With rev-vdW-DF2//r2SCAN+rVV10, we obtain for AlCl3 adsorbed on bare amorphous InGaZnO4 (coverage 0.86 per nm², intact) (remark: not checked against measurements; one small patch, and a learned potential made the glass) an E<sub>ads</sub> (vs. ½ Al<sub>2</sub>Cl<sub>6</sub>) of -2.73 eV.
Calculations on an N atom (in C4H12N2Si; bonded to 2 C and Si) of reacted SiH2(NMe2)2 (split into C4H13N2Si (on Ru) and H (on Ru)) on uncovered (0001) face of ruthenium (surface coverage 0.99 nm⁻²) with r2SCAN ΔSCF on r2SCAN+rVV10 geometries (remark: not checked against measurements; other products may be lower) yield a core-level N 1s binding-energy shift (relative to N bonded to 2 C and Si in gaseous SiH2(NMe2)2, after adding the adsorbate-free surface's work function) of -0.76 eV, an initial-state part of the N 1s shift (relative to N bonded to 2 C and Si in gaseous SiH2(NMe2)2, after adding the adsorbate-free surface's work function) of 1.42 eV and a final-state (screening) part of the N 1s shift (relative to N bonded to 2 C and Si in gaseous SiH2(NMe2)2, after adding the adsorbate-free surface's work function) of -2.18 eV.
With r2SCAN+rVV10, we obtain for the reaction Si-C + HF → Si-F + H-C of one molecule with one Si-C bond in amorphous SiCN:H with a hydrogen content of 21 at.% (simulation cell Si<sub>46</sub>N<sub>32</sub>C<sub>26</sub>H<sub>28</sub>) (at one 2.03 Å bond picked for a low transition state, with the attacked Si bonded to 2 N and 2 C, and the leaving C to 4 Si at angles of 112°, 121° and 131° to the bond, in the product) (remark: the glass is a bond-switching model) a net atomic charge on the attacked Si (Bader) of 3.03 e, a partial charge (Bader) on the leaving C of -1.92 e, an AIM charge on the fluorine atom from the reactant molecule of -0.88 e and a Bader effective charge of the H atom that undergoes transfer of -0.07 e.
With HSE06-D3//r2SCAN+rVV10, we obtain for AlEt3 adsorbed on hydroxylated anatase TiO2(001), with 4.7 terminal OH per nm² (undissociated, 0.78 molecules/nm²) (remark: not checked against measurements; the real surface's reconstruction is left out; counts from the monomer, though the vapour can be largely dimers) a ΔE<sub>ads</sub> (negative means binding) of -1.59 eV.
With B3LYP-D4/C-PCM with no outer waters, we obtain for [Pb(NH<sub>3</sub>)(H<sub>2</sub>O)<sub>5</sub>]2+ (solvent: water) (distorted pentagonal pyramidal, singlet) a bond length d(Pb–N<sub>ammonia</sub>) of 2.459 angstrom, a shortest bond distance between lead and an aqua ligand of 2.622 angstrom and a greatest lead–oxygen bond length to an aqua ligand of 2.753 angstrom.
Calculations on Mo(CO)6 adsorbed on a full inhibitor layer of 1,3-dimethylimidazol-2-ylidene (bound by IMe → C5H7N2* + ½ H2; 2.6 per nm²) on bare Mo(110) (1.54 nm² cell) with r2SCAN+rVV10 (remark: the adsorbed precursor has a lower state, perhaps behind a barrier) yield a shortest distance from the molecule's O to an inhibitor's H of 2.51 angstrom, a height of the precursor Mo atom above the topmost heavy atom of the undisturbed layer of 2.1 angstrom and a q<sub>Bader</sub> of the adsorbed molecule of -0.19 e.
With RPBE ΔSCF on r2SCAN+rVV10 geometries, we obtain for a surface Al atom (bonded to 6 Ni and 4 Al, and to F of the adsorbate; 0.1 Å above the adsorbate-free surface's top heavy atom; one of 2 alike) beside reacted F2 (split into 2 × F (on Al)) on clean NiAl(110) (surface coverage 1.08 nm⁻²) (remark: its lab check passed, but had no case like this; other products may be lower) an Al 2p3/2 BE shift from the substrate signal of 0.49 eV.
With DD-r2SCAN, we obtain for substitutional nickel on the indium site in c-indium oxide (In site with O coordination number 6 and average bond distance 2.18 Å, supercell moment 1 μB for charge 0, 2 μB for charge -1) (remark: the host also self-traps holes; from an extrapolated curve; such barriers missed their lab check, and real ones can be far lower) a classical hole-capture energy barrier from the crossing of the configuration-coordinate curves, initial charge -1 of 0.22 eV.
With scalar-relativistic ωB97M-V, we obtain for an isolated pair of neutral Sc and Sr atoms (lowest electronic state found, head-on collision, by centre-of-mass energy) (remark: not checked against measurements) a r<sub>min</sub>(E = 1 eV) of 2.641 angstrom, a r<sub>min</sub>(E = 3 eV) of 2.154 angstrom, a r<sub>min</sub>(E = 10 eV) of 1.721 angstrom, a r<sub>min</sub>(E = 30 eV) of 1.403 angstrom, a r<sub>min</sub>(E = 100 eV) of 1.079 angstrom and a r<sub>min</sub>(E = 300 eV) of 0.817 angstrom.
With HSE06 (relaxed in HSE06) + transition-state theory with r2SCAN prefactors, we obtain for H_i in a-In-Ga-Zn-O (In:Ga:Zn = 2:1:2) (simulation cell of 161 atoms, sample ID 7) (remark: a learned potential made the glass; the activation energy is too high, to judge by measurements) an E<sub>a</sub>(D) of the defect (q = +1, 100–400 °C) of 1.37 eV and a log10 of the diffusion pre-exponential factor D<sub>0</sub> in cm²/s, charge state +1, 100 to 400 °C of -0.9.
With HSE06, we obtain for substitutional tungsten on the gallium site in zinc-blende gallium phosphide (q = +1, spin state 2S = 2) (remark: from a small supercell, whose images affect the defect strongly) a shortest W–P distance around W (×4) of 2.36 angstrom and a W–P bond-stretching force constant (4 nearest P neighbours) of 11.1 eV/Å².
With HISS, we obtain for V_O in amorphous In-Ga-Zn-O (In:Ga:Zn = 3:2:1 at. ratio) (simulation cell of 174 atoms, sample ID 7, Fermi level at the conduction band bottom, energies vs. ½O<sub>2</sub>) (remark: a learned potential made the glass; not checked against measurements) a minimum formation energy among the sites for charge +2 of 3.21 eV and a minimum formation energy among the sites for charge 0 of 2.75 eV.
Calculations on gaseous GaCl3(NMe3) (name: trichloro(trimethylamine)gallium) with B2GP-PLYP-D3(BJ)//ωB97X-D3(BJ) (remark: not checked against measurements) yield a vertical ionization potential of 10.63 eV, an IP_ad (cation is a complex of weakly interacting fragments) of 9.16 eV, an EA_adiab of 0.38 eV and a vertical detachment energy of the anion of 2.02 eV.
With r2SCAN+rVV10, we obtain for Hf<sub>0.5</sub>Zr<sub>0.5</sub>O<sub>2</sub>:Ce (Pca2₁, Ce on 6.25% of cation sites) (in-plane lattice fixed to the polar phase's (111) plane at -1% biaxial strain, most stable orientation of this phase, one Hf<sub>15</sub>Zr<sub>15</sub>Ce<sub>2</sub>O<sub>64</sub> special quasirandom structure) an effective coordination number around Ce of 6.7, an average first-shell bond length of Ce of 2.258 angstrom, an effective coordination number around Hf of 6.8, an average first-shell bond length of Hf of 2.129 angstrom, an effective coordination number around Zr of 6.8 and an average first-shell bond length of Zr of 2.141 angstrom.
With r2SCAN+rVV10, we obtain for a 2-atom Au cluster on Rh(111) (lowest form found, unreacted with the surface) (remark: this method missed its lab check; the slab's magnetism may be an artefact) a binding energy per atom relative to isolated adatoms (positive = bound) of 0.09 eV, an energy to remove one atom from the cluster as an isolated adatom of 0.18 eV, a formation energy per atom relative to the bulk metal of 0.26 eV and an E<sub>bind</sub> per atom, free-atom reference (positive = stable) of 3.56 eV.
Calculations on the gas-phase dissociation BH(NMe2) → BH + NMe2 with CCSD(T)//ωB97X-D3(BJ) (remark: not checked against measurements) yield a bond strength (BDE, 0 K) of 4.54 eV.
Calculations on the gas-phase reaction GeH3Me → GeH2 + CH4 with PBE0-D3(BJ) (remark: not checked against measurements) yield a 298 K reaction enthalpy of 139.1 kJ mol⁻¹ and a ΔrS(298 K, 1 bar) of 138 J/(mol K).
With HISS, we obtain for a platinum interstitial defect in α-quartz silica in P3<sub>2</sub>21 (spin-polarized, total moment 0 μB at charge state +2 and 1 μB at charge state +1) (remark: a lower electronic state was found; such values missed their lab check) a relaxation energy in charge state +2, from the equilibrium geometry of charge state +1 of 1.53 eV, a Huang–Rhys factor in charge state +2, starting from the geometry of charge state +1 of 59, a 1D effective phonon energy ħΩ, charge +2, +2/+1 CCD of 21 meV, a relaxation energy in charge state +1, from the equilibrium geometry of charge state +2 of 1.98 eV, a Huang–Rhys factor in charge state +1, starting from the geometry of charge state +2 of 110 and a 1D effective phonon energy ħΩ, charge +1, +2/+1 CCD of 15 meV.
Calculations on orthorhombic LuZn<sub>2</sub> in Imma (relaxed using the r2SCAN functional, a the shortest axis and c the longest) with r²SCAN yield a Fermi velocity averaged over the Fermi surface of 6.43 ×10⁵ m/s.
Calculations on the CoCl<sub>2</sub>⁻ + C<sub>2</sub>H<sub>4</sub> channel of dissociative attachment to CoCl<sub>2</sub>(C<sub>2</sub>H<sub>4</sub>) in the gas phase with ωB97M-V//ωB97X-D3(BJ) (remark: not checked against measurements) yield a thermochemical threshold E<sub>th</sub>(0 K) of -2.00 eV.
Calculations on F on O's site next to F on O's site in monoclinic HfO2 in P21/c (charge -1, spin 1/2, on the O site with 3 Hf at a mean 2.08 Å and the O site with 3 Hf at a mean 2.08 Å, about C1 symmetry, nucleus: F with 2 Hf at 2.16 to 2.17 Å, 1 F at 2.28 Å and 2 O at 2.44 to 2.47 Å, part of the defect, 2.96 Å from the atom with the most spin) with HSE06 (remark: in a test radical the isotropic part was over 25% off the all-electron value) yield a principal value of A(¹⁹F) with the smallest magnitude of 18.2 MHz, an intermediate-magnitude principal value of the ¹⁹F hyperfine tensor of 18.8 MHz, a largest-magnitude principal value of the ¹⁹F hyperfine tensor of 35.8 MHz and a core spin-polarization component of the ¹⁹F isotropic HFCC of -2.97 MHz.
With LAK on r2SCAN geometries, we obtain for an O atom (bonded to 2 In and 1 Zn at 1.94 to 2.08 Å) in amorphous oxide with a metal composition of In:Ga:Zn = 5:1:6 (undefected host, quenched structure no. 3) (remark: such values missed their lab check; a learned potential made the glass; the sign means little, as η is near 1) a NQCC C_Q for ¹⁷O of -3.82 MHz.
Calculations on gaseous Ti(OiPr) (name: isopropoxotitanium) with ωB97M-V//ωB97X-D3(BJ) (remark: not checked against measurements) yield a vertical detachment energy of the anion of 0.84 eV.
Calculations on an O atom (neighbours Zn at 1.95 Å (which has 4 O), Zn at 1.95 Å (4 O), Ga at 2.08 Å (4 O), Zn at 2.11 Å (5 O); 3.87 Å from the defect) at an O vacancy holding one H (charge -1; as H on metal; the missing O was bonded to 1 Ga and 3 Zn; nearest metals Zn at 1.4 Å, Zn at 1.9 Å, Zn at 2.0 Å, Ga at 2.3 Å and Zn at 3.3 Å) in amorphous Ga-Zn oxide (Ga:Zn = 1:5) with r²SCAN (remark: such values missed their lab check; a learned potential made the glass; it may ionize in a larger cell; metals trap two of the electrons, and in HSE06 such forms are almost never as stable as charge +1) yield a NQCC C_Q for ¹⁷O of 3.68 MHz and a η<sub>Q</sub> of 0.37.